DFT results

HISS gives an O vacancy near the interface of HfSiO4 on Si(001) (4.0 Å into the amorphous HfSiO4 from interface 1, the upper (001) face of Si against HfSiO4, at a site bonded to 2 Hf + 1 Si) (remark: one site in one model; includes a wider rearrangement of the stack; a nearby site is lower; a lower state of another sort isn't counted; the defect moves or rebonds away from this site; not converged with the cell's size; a lower structure may be missing; the same calculation in HSE06 missed its lab check) a +2/+1 CTL with respect to the VBM of Si of 0.86 eV.
HSE gives a Si dangling bond (backed by two O and one Si) with P in place of the Si near the interface of SiO2 on Si(111) (1.4 Å into the amorphous SiO2 from interface 1) (remark: one site in one model; one charge is only metastable; this method missed its lab check) a 0/-1 CTL with respect to the VBM of Si of 2.44 eV.
TASK predicts that a regular Si-Si bond near the Si4O5N2/Si(001) interface with 2 H atoms added (0.1 Å into the a-Si4O5N2 from interface 2) (remark: one site in one model; one charge is only metastable; the passivant doesn't stay bonded at the defect; the defect moves or rebonds away from this site; includes a wider rearrangement of the stack; the same calculation in HSE06 missed its lab check) has a +1/0 CTL with respect to the VBM of Si of -1.38 eV.